First-principles data

According to PET-OMat-S+D3(BJ) (machine-learned potential), Ga2Al3P2As3 in Imm2, #44 has a Hill-averaged shear modulus G_H of 42.82 GPa, a Young's modulus (Voigt–Reuss–Hill average) of 108.1 GPa, a ν_VRH of 0.263, an empirical Vickers hardness estimate of 6.466 GPa, a longitudinal wave speed c_L in a polycrystal of 5.861 km/s and a v_t (polycrystal) of 3.325 km/s.
At the DFT-r2SCAN level, the (110) surface of MoB4 in Immm (7.6 Å film) shows a density of states N(E) averaged over approximately E_F ± 0.2 eV of 0.253 states/eV per atom.
At the GFN1-xTB (tight binding) level, a neutral titanium self-interstitial in HfTi3O8 in C222, #21 (36-atom simulation cell) shows a calculated maximum bandgap in the neighbourhood of the Fermi energy of 2.263 eV and a calculated highest occupied to lowest unoccupied eigenvalue gap of 0.000 eV.
At the DFT-PBEsol level, arsenic at the sulfur position in a sheet of TaSSe (1 out of 12) shows a lattice parameter along the a axis of 3.392 Å, a lattice constant b of 5.859 Å, a distance between the outermost atomic planes of 3.437 Å, an average distance from the dopant site to its 3 nearest neighbors of 2.581 Å and an areal strain based on area per atom of 0.165 %.